Simulation summary

Q: What does DFT-PBEsol give for the band of the Si-O stretch of O bonded to Ga and Si (one mode per cell) at the reacting site after the step O-H* + GaMe3 → O-GaMe2* + CH4 on α-cristobalite SiO₂(101) slab bearing 4.9 single silanols (≡Si-OH) per square nanometer of surface (supercell cross-section 1.6 nm²) (remark: not checked against measurements; the product may have lower forms; rough, from few k-points)?
A: The in-plane infrared intensity Ix + Iy per cell is 150 km/mol.

Task: estimate the DFT-PBEsol result for the band of the O-H stretch of hydrogen-bonded OH bonded to two Al and Hf (2 modes per cell) at the reacting site before the step O-H* + O-HfCl3* → (O)2HfCl2* + HCl (earlier: HfCl4 binds at O-H and loses Cl as HCl) on hydroxylated α-Al₂O₃(0001) (15.3 bridging OH/nm²) (supercell cross-section 1.4 nm²) (remark: not checked against measurements; rough, from few k-points).
Answer: in-plane infrared intensity Ix + Iy per cell 2100 km/mol

Task: estimate the rev-vdW-DF2 result for the band of the Mo-N stretch of N bonded to Mo and Si (mixed with the twist of NH2 bonded to two Si; Si-N stretch of N bonded to Mo and Si; one mode per cell) at the reacting site before the step N-MoF5* + NH3 → N-MoF4(NH2)* + HF (earlier: MoF6 binds at N-H and loses F as HF; one surface proton had also moved) on β-Si₃N₄(0001) surface terminated with 6.0 NH₂ and 6.0 NH per nm² (supercell cross-section 1.5 nm²) (remark: not checked against measurements).
Answer: IR band intensity per simulation cell (electric field along the surface normal) 210 km/mol

Task: estimate the r²SCAN+rVV10 result for the band of the bend of SiH bonded to three Si (the higher in wavenumber of 2 such; one mode per cell) at the reacting site before the step SiH3CH3(g) → SiH2CH3* + H* (at two bonded surface atoms (bare Si and bare Si)) on otherwise hydrogen-terminated Si(110) surface (supercell cross-section 1.3 nm²) (remark: not checked against measurements; this method's intensities are noisy on Si and Ge, and weak ones by twofold or more).
Answer: IR band intensity per simulation cell (electric field along the surface normal) 0.3 km/mol